NaCu4S4 in P-3m1, No. 164 / r²SCAN / average volume per atom 17 Å³ per atom
Zr3Cd in I4/mmm, No. 139, no spin / r²SCAN / average volume per atom 22 Å³ per atom
metaboric acid in Cc, No. 9, gap: G0W0 / the Bethe-Salpeter equation (on r2SCAN's bands) / lowest singlet exciton binding energy from the Bethe–Salpeter equation 0.998 eV / energy of the first bright exciton relative to the lowest singlet exciton 0.000 meV / total oscillator strength f_tot of the first bright exciton 2.20 per nm³ / exciton singlet–triplet splitting 211.9 meV
SrMg2In2 in I4/mmm, No. 139 / GGA-PBEsol / net magnetic moment μ 0.0 μ_B/atom
HfCo2Si2 in I4/mmm, No. 139 / r²SCAN / photon-energy span of the hyperbolic band 0.00 eV / metric chroma (C*) 4 / L* colour parameter 73 / red–green coordinate a* 1 / b* 4 / lowest principal plasma energy 3.77 eV
Nb2Pd2Ga in I4/mmm / r²SCAN / net magnetic moment μ 0.0 μ_B/atom
NaAgF4 in I4/mcm, No. 140 / r²SCAN / ρ 4.35 g/cm^3 / energy relative to the most stable decomposition products -87 meV atom⁻¹ / cohesive energy per atom 3.13 eV atom⁻¹ [measured: density = 4.23 g/cm³ (KBrF4 type, powder, X-ray density)]
CuGaGe2P4 in Pc, No. 7 / HSE / calculated E_g^dir 1.48 eV
CsNb3Te6 in P-1, No. 2 / r²SCAN / average volume per atom 36 Å³ per atom
copper(I) orthovanadate in Cm, No. 8 / r²SCAN / average volume per atom 11 Å³ per atom
thorium nitride fluoride in P4/nmm, No. 129, temperature: 300 / Boltzmann equation in PET-MAD (on a structure that the potential relaxed and DFT didn't) / isotropic average of the lattice thermal conductivity κ_l at 300 K from MLP-based BTE calculations 3.60 W m⁻¹ K⁻¹ / lattice contribution to the thermal conductivity at 300 K, maximum over all directions (Boltzmann transport, machine-learnt potential) 4.60 W m⁻¹ K⁻¹ / MLIP-BTE phonon thermal conductivity at 300 K, minimised over all directions 1.60 W m⁻¹ K⁻¹ / MLIP-based Boltzmann-transport lattice thermal conductivity anisotropy (highest/lowest direction) at 300 K 2.92 / mean phonon thermal conductivity κ_ph at 300 K for isotopically pure material (Boltzmann transport, machine-learned force field) 3.60 W m⁻¹ K⁻¹ / mean relative phonon linewidth at 300 K (BTE, machine-learning potential) 7.3 %
mercurous tellurite in Pma2, No. 28 / DD-r2SCANH with spin-orbit coupling / calculated E_g 3.5 eV
SrCdO2 in R-3m, No. 166 / HSE / net magnetic moment μ 0.0 μ_B/atom
Li3Ag2B2 in R-3m / r2SCAN+rVV10 / average volume per atom 13 Å³ per atom
AuAsTe in Pca21, No. 29 / r2SCAN+D4 / ρ 8.45 g/cm^3 / energy relative to the most stable decomposition products 28 meV atom⁻¹
TiIrBe in P-62m, No. 189 / GGA-PBE / average volume per atom 13 Å³ per atom
mercury monobromide in I4/mmm, No. 139, start: r²SCAN / GW (G0W0 from r2SCAN) / calculated E_g 3.3 eV
PbPtF8 in C2, No. 5 / r²SCAN / average volume per atom 13 Å³ per atom
Li2CaTiO4 in I-42m, No. 121 / r²SCAN / calculated E_g 5.0 eV
NaH in F-43m / r2SCAN, for one domain at 0 K / absolute c-axis piezoelectric strain coefficient d_33 0.0 pC/N
Tl4OBr2 in P21/m, No. 11 / r²SCAN / m_h* along the lightest direction 0.31 m0 / effective hole mass m_h* along the direction of largest mass 2.44 m0 / hole DOS mass 0.79 m0 / energy separation to the next band at the valence band maximum 0.81 eV / minimum energy spacing between the highest and second-highest valence bands near the band edge 0.61 eV / splitting between the spin-up and spin-down valence band maxima 0.00 eV
ordered K0.5Na0.5AlTe2 in I422, No. 97, temperature: 300 / PET-OMAD, anharmonic (SCPH), static frequency at 300 K, on a structure that the potential relaxed and DFT didn't / static-limit frequency of the softest q = 0 optical phonon at 300 K from SCPH with a machine-learned force field 50 1/cm
CaLaPdH5 in I4mm, No. 107 / r²SCAN / average volume per atom 12 Å³ per atom
CuZnPS4 in I-4, No. 82, temperature: 300, doping: 19 / scattering in proportion to the density of states in r2SCAN / Seebeck coefficient at 300 K and an electron concentration of 10¹⁹ cm⁻³ (scattering rate proportional to the DOS) -407 μV K⁻¹ / Seebeck coefficient at 300 K and a hole concentration of 10¹⁹ cm⁻³ (scattering rate proportional to the DOS) 306 μV K⁻¹
KCrSnS4 in P2/m, No. 10 / r²SCAN / electron density-of-states effective mass 0.87 m0 / minimum directional electron effective mass 0.40 m0 / heaviest principal electron mass 3.41 m0 / energy separation to the next conduction band at the CBM 1.21 eV / hole DOS mass 3.43 m0 / m_h* along the lightest direction 0.46 m0
Li4MnRh6P6 in Im-3m, No. 229 / a learned potential, quasi-harmonic to first order, on a structure that the potential relaxed and DFT didn't / average linear thermal expansion coefficient at 300 K (machine-learning potential) 9.8 ×10⁻⁶ K⁻¹ / mean linear thermal expansion coefficient from 300 to 1000 K predicted by a machine-learning potential 10.8 ×10⁻⁶ K⁻¹ / thermodynamic Grüneisen parameter at 300 K computed with a machine-learned interatomic potential 1.19 / thermal pressure coefficient at 300 K from a machine-learning potential 3.23 MPa/K / a-axis CTE at 300 K (MLIP) 9.8 ×10⁻⁶ K⁻¹ / linear thermal expansion coefficient along the b axis at 300 K from a machine-learned potential 9.8 ×10⁻⁶ K⁻¹
Pb2Si2PoO8 in R-3m, No. 166 / r2SCAN+rVV10 / net magnetic moment μ 0.0 μ_B/atom
Ca5Ga6As2 in R-3m, No. 166 / r²SCAN / current spin polarization (I_maj − I_min)/(I_maj + I_min) 0.0 % / smallest principal value of the plasma frequency tensor 0.27 eV / largest principal value of the plasma frequency tensor 1.69 eV / electron mean free path–resistivity product λρ_0 131.9 10⁻¹⁶ Ω m² / minimum ρλ over the transport axes 89.1 10⁻¹⁶ Ω m² / rms Fermi velocity 4.68 10⁵ m/s
Rb3TbF6 in I4/m, No. 87 / r2SCAN, of the electrons alone, at long wavelengths / refraction index 1.416 / birefringence magnitude 0.012
HgTe2O5 in P21/c / r2SCAN+rVV10 (remark: without LO-TO splitting) / ω_max(Γ) 778 1/cm
SrGa2I4 in C2/m / a fit to the RPA's screening (on r2SCAN's bands) / inverse screening length 1.12 Å⁻¹
antimony tritelluride in R3m, No. 160 / rev-vdW-DF2 / net magnetic moment μ 0.0 μ_B/atom